r2SCAN+U gives CdCu2O4 in #13 a net magnetization of 0.00 μ_B/atom.

r²SCAN predicts that NbB12 in Fm-3m has a V/N of 7.6 A^3/atom.

r2SCAN+rVV10 gives the (10-17) surface of Cs2LiAs7 in R3m (remark: perhaps lowered by a distortion) a surface energy σ of 0.22 J/m².

r²SCAN predicts that ZrHf2B4P in #187 has a modulus of rigidity of 186 GPa and a Young's modulus of 434 GPa.